DFT results

- BiNiO4 (I4_1md, tetragonal): PBEsol+DMFT largest lasting moment of a d shell in the paramagnet 0.832 μB, largest instantaneous moment of a d shell 1.384 μB
- Sn2TiO4 (P42/mbc), As substituting for O (next to 1 Sn and 2 Ti), 1 in 16: PBEsol+DMFT largest lasting moment of a d shell in the paramagnet 0.000 μB, largest instantaneous moment of a d shell 1.214 μB
- IrFe3, (100)-oriented slab, approximately 8 Å in thickness, {0001}-oriented in the parent hexagonal frame, ruthenium in place of the outermost iron: PBEsol+DMFT largest lasting moment of a d shell in the paramagnet 0.664 μB, largest instantaneous moment of a d shell 1.952 μB, mass enhancement of the quasiparticles 1.459
- MoNbV2Te8 (Pmm2, orthorhombic), neutral vanadium vacancy (site 2 of 2), 24 atoms per supercell: PBEsol+DMFT largest lasting moment of a d shell in the paramagnet 0.524 μB, largest instantaneous moment of a d shell 1.961 μB
- BiRu2Sc (Fm-3m, cubic), (110) face, slab thickness = 4.5 Å: PBEsol+DMFT largest lasting moment of a d shell in the paramagnet 0.194 μB, largest instantaneous moment of a d shell 1.499 μB, mass enhancement of the quasiparticles 1.227
- Nb2VPt (P42/mmc), Hf substituting for V, 1 in 8: PBEsol+DMFT largest lasting moment of a d shell in the paramagnet 0.702 μB, largest instantaneous moment of a d shell 2.026 μB
- AlNi4 (Imma, orthorhombic), (001) face, slab thickness = 11.9 Å: PBEsol+DMFT largest lasting moment of a d shell in the paramagnet 0.369 μB, largest instantaneous moment of a d shell 1.013 μB, mass enhancement of the quasiparticles 1.978
- Nb2CrMn (Fm-3m), (110) surface, 4.3 Å film: PBEsol+DMFT largest lasting moment of a d shell in the paramagnet 1.582 μB, largest instantaneous moment of a d shell 2.564 μB, mass enhancement of the quasiparticles 2.356
- Rh2SrO6 (P-31m, trigonal), neutral O vacancy, 27 atoms per supercell: PBEsol+DMFT largest lasting moment of a d shell in the paramagnet 0.498 μB, largest instantaneous moment of a d shell 1.579 μB
- SnCo8Sc3 (P3m1, trigonal): PBEsol+DMFT largest lasting moment of a d shell in the paramagnet 0.499 μB, largest instantaneous moment of a d shell 1.515 μB
- In3Pt2RhMg3 (P-62m, hexagonal): PBEsol+DMFT largest lasting moment of a d shell in the paramagnet 0.081 μB, largest instantaneous moment of a d shell 1.099 μB, mass enhancement of the quasiparticles 1.027
- AlCr4V (P4/mmm, tetragonal): PBEsol+DMFT largest lasting moment of a d shell in the paramagnet 0.520 μB, largest instantaneous moment of a d shell 2.064 μB, mass enhancement of the quasiparticles 1.388